{"compound": "WC-type NbN", "method": "SevenNet-l3i5 (machine-learned potential)", "energy relative to the P63/mmc (form 1) structure [meV/atom]": -202.9}